| Compound | System | Functional | Result |
|---|---|---|---|
| [Ca(C₄H₅O₆)(H₂O)₇]⁺(aq) | square antiprismatic, singlet, ligand bound by 1 carboxyl O, protonated at alcohol O ×2 and carboxyl O; ligand, in any protonation state: L-tartrate | B3LYP-D4/C-PCM with no outer waters | oxygen–hydrogen bond length for the most positive hydrogen 0.977 Å; zero-point energy correction 712.3 kJ mol⁻¹; CN_Ca 8 |
| aqueous [Sr(C₂H₃O₂)(OH)(H₂O)₆] complex | distorted capped square antiprismatic, singlet, ligand bound by 2 carboxyl O; ligand, in any protonation state: acetate | B3LYP-D4/C-PCM with no outer waters | oxygen–hydrogen bond length for the most positive hydrogen 0.970 Å; zero-point energy correction 539.6 kJ mol⁻¹; CN_Sr 9 |
| aqueous [CuF₃(H₂O)₃] complex | octahedral, triplet | B3LYP-D4/C-PCM with no outer waters | oxygen–hydrogen bond length for the most positive hydrogen 0.974 Å; zero-point energy correction 211.7 kJ mol⁻¹; CN_Cu 6 |
| aqueous [VO(C₂H₆O₇P₂)(H₂O)₃] complex | distorted octahedral, doublet, ligand bound by 2 phosphoryl O, protonated at alcohol O and phosphoryl O ×2; ligand, in any protonation state: 1-hydroxyethane-1,1-diphosphonate | B3LYP-D4/C-PCM with no outer waters | oxygen–hydrogen bond length for the most positive hydrogen 0.972 Å; zero-point energy correction 489.0 kJ mol⁻¹; CN_V 6 |
| [Cu(H₂P₂O₇)(H₂O)₂]- in aqueous media | distorted T-shaped, singlet, ligand bound by 1 phosphoryl O, protonated at phosphoryl O ×2; ligand, in any protonation state: pyrophosphate | B3LYP-D4/C-PCM with no outer waters | oxygen–hydrogen bond length for the most positive hydrogen 0.971 Å; zero-point energy correction 265.8 kJ mol⁻¹; CN_Cu 3 |
| [MoOF(OH)₃(H₂O)]- in aqueous media | distorted octahedral, doublet | B3LYP-D4/C-PCM with no outer waters | oxygen–hydrogen bond length for the most positive hydrogen 0.970 Å; zero-point energy correction 177.5 kJ mol⁻¹; CN_Mo 6 |
| [WO₂(C₇H₄O₃)(OH)(H₂O)]- in aqueous media | distorted octahedral, singlet, ligand bound by 1 carboxyl O and 1 phenolic O; ligand, in any protonation state: salicylate | B3LYP-D4/C-PCM with no outer waters | oxygen–hydrogen bond length for the most positive hydrogen 0.970 Å; zero-point energy correction 369.8 kJ mol⁻¹; CN_W 6 |
| [Zr(C₂H₄NO₂)₂(OH)₃]- in aqueous media | pentagonal bipyramidal, singlet, ligand bound by 2 amine N and 2 carboxyl O; ligand, in any protonation state: glycinate | B3LYP-D4/C-PCM with no outer waters | oxygen–hydrogen bond length for the most positive hydrogen 0.966 Å; zero-point energy correction 464.8 kJ mol⁻¹; CN_Zr 7 |